First-principles data

| Formula | Space group | Theory | Result |
|---|---|---|---|
| tetragonal InMgNi2 | P4/mmm | r2SCAN meta-GGA | mean Bader charge (Mg) 1.58 e; mean Bader charge (Ni) -0.82 e; mean Bader charge (In) 0.06 e |
| tetragonal AsHfSb | P4/nmm | r2SCAN meta-GGA | mean Bader charge (Hf) 1.59 e; mean Bader charge (Sb) -0.91 e; mean Bader charge (As) -0.69 e |
| tetragonal Ca2Pt3Si4Ti | P-4m2 | r2SCAN meta-GGA | mean Bader charge (Ca) 1.42 e; mean Bader charge (Ti) 1.35 e; mean Bader charge (Pt) -1.92 e; mean Bader charge (Si) 0.39 e |
| orthorhombic CaIn4Y | Pmmm | r2SCAN meta-GGA | mean Bader charge (Ca) 1.30 e; mean Bader charge (Y) 1.41 e; mean Bader charge (In) -0.68 e |
| tetragonal CLaNNi | P4/nmm | r2SCAN meta-GGA | mean Bader charge (La) 1.67 e; mean Bader charge (Ni) 0.25 e; mean Bader charge (C) -0.33 e; mean Bader charge (N) -1.59 e |
| monoclinic K3La2PrS6 | C2/m | r2SCAN+rVV10 | mean Bader charge (K) 0.81 e; mean Bader charge (La) 1.92 e; mean Bader charge (Pr) 1.97 e; mean Bader charge (S) -1.37 e |
| monoclinic C10H10MnN4O10 | P21/c | r2SCAN+rVV10 | mean Bader charge (Mn) 1.57 e; mean Bader charge (C) 1.10 e; mean Bader charge (O) -1.26 e; mean Bader charge (N) -1.33 e; mean Bader charge (H) 0.53 e |
| Ba2Pd6GaSb | R-3m | r2SCAN meta-GGA | mean Bader charge (Ba) 1.36 e; mean Bader charge (Pd) -0.55 e; mean Bader charge (Ga) 0.47 e; mean Bader charge (Sb) 0.09 e |
| Tl6SI4 | P4/mnc | r2SCAN+rVV10 | mean Bader charge (Tl) 0.55 e; mean Bader charge (S) -1.00 e; mean Bader charge (I) -0.58 e |
| rhombohedral CaIn2P2 | R-3m | r2SCAN+rVV10 | mean Bader charge (Ca) 1.45 e; mean Bader charge (In) 0.66 e; mean Bader charge (P) -1.39 e |
| orthorhombic Cu2PtY6 | Immm | r2SCAN meta-GGA | mean Bader charge (Y) 1.11 e; mean Bader charge (Pt) -3.10 e; mean Bader charge (Cu) -1.78 e |
| monoclinic Ce2Cs3S6Tl | C2/m | r2SCAN+rVV10 | mean Bader charge (Cs) 0.79 e; mean Bader charge (Tl) 0.57 e; mean Bader charge (Ce) 1.96 e; mean Bader charge (S) -1.14 e |
| tetragonal As3Ca2MnRh4 | P-4m2 | r2SCAN meta-GGA | mean Bader charge (Ca) 1.42 e; mean Bader charge (Mn) 0.72 e; mean Bader charge (Rh) -0.63 e; mean Bader charge (As) -0.35 e |
| monoclinic Br12Ni5Pd | C2/m | r2SCAN+U+rVV10 | mean Bader charge (Ni) 1.01 e; mean Bader charge (Pd) 0.64 e; mean Bader charge (Br) -0.47 e |
| monoclinic N6NbY5 | C2/m | r2SCAN meta-GGA | mean Bader charge (Y) 1.88 e; mean Bader charge (Nb) 2.11 e; mean Bader charge (N) -1.92 e |
| tetragonal Ca4Pd5Sr | P4/mmm | r2SCAN meta-GGA | mean Bader charge (Sr) 1.28 e; mean Bader charge (Ca) 1.34 e; mean Bader charge (Pd) -1.33 e |